magnesium iron rhodium carbide MgFeRh2C (P4/mmm, tetragonal) | DFT (r2SCAN) | field gradient Vzz (Mg): -0.72 ×10²¹ V/m² | field gradient's asymmetry (Mg): 0.00 | quadrupole coupling size (Mg): 3.45 MHz | highest NQR line (Mg): 1.04 MHz | field gradient Vzz (Fe): -11.4 ×10²¹ V/m² | field gradient's asymmetry (Fe): 0.00
K3DyV2O8 (P-3m1) | DFT (r2SCAN) | field gradient Vzz (V): -2.79 ×10²¹ V/m² | field gradient's asymmetry (V): 0.00 | quadrupole coupling size (V): 3.51 MHz | highest NQR line (V): 0.752 MHz
cesium sodium vanadium oxide Cs2NaVO4 (P2_1/m, monoclinic) | DFT (r2SCAN) | field gradient Vzz (Na): 0.48 ×10²¹ V/m² | field gradient's asymmetry (Na): 0.05 | quadrupole coupling size (Na): 1.22 MHz | highest NQR line (Na): 0.610 MHz | field gradient Vzz (V): 0.84 ×10²¹ V/m² | field gradient's asymmetry (V): 0.73
Fr4InSbCl12 (P4/mmm, tetragonal) | r²SCAN+rVV10 | field gradient Vzz (Sb): -0.79 ×10²¹ V/m² | field gradient's asymmetry (Sb): 0.00 | quadrupole coupling size (Sb): 10.3 MHz | highest NQR line (Sb): 3.10 MHz
Ca3Mg2Pd4 (C2/m) | DFT (r2SCAN) | field gradient Vzz (Mg): 2.21 ×10²¹ V/m² | field gradient's asymmetry (Mg): 0.57 | quadrupole coupling size (Mg): 10.7 MHz | highest NQR line (Mg): 3.03 MHz
magnesium scandium telluride MgSc2Te4 (Fd-3m, cubic) | r²SCAN+rVV10 | field gradient Vzz (Mg): 0.00 ×10²¹ V/m² | field gradient Vzz (Sc): 0.51 ×10²¹ V/m² | field gradient's asymmetry (Sc): 0.00 | quadrupole coupling size (Sc): 2.74 MHz | highest NQR line (Sc): 0.586 MHz | field gradient Vzz (Te): 6.00 ×10²¹ V/m²
Cr4RhIr (F-43m) | DFT (r2SCAN) | field gradient Vzz (Cr): -6.14 ×10²¹ V/m² | field gradient's asymmetry (Cr): 0.00 | quadrupole coupling size (Cr): 22.3 MHz | highest NQR line (Cr): 11.1 MHz | field gradient Vzz (Rh): 0.00 ×10²¹ V/m² | field gradient Vzz (Ir): 0.00 ×10²¹ V/m²
La-Ni-Rh compound La3Ni2Rh7 (R-3m, rhombohedral) | DFT (r2SCAN) | field gradient Vzz (Ni): 1.77 ×10²¹ V/m² | field gradient's asymmetry (Ni): 0.00 | quadrupole coupling size (Ni): 6.94 MHz | highest NQR line (Ni): 3.47 MHz